Calculated properties

Compound & Space group & Case & Method & Remark & Workfunction [eV] \\
\hline
NbW$_{2}$ & Fmmm, orthorhombic & (010) slab, d$_{slab}$ = 4.5 Å & DFT (PBE) & - & 4.54 \\
ScVMnCo & P4mm, tetragonal & (110) slab, d$_{slab}$ = 6.2 Å & AM05 & doubtful & 3.55 \\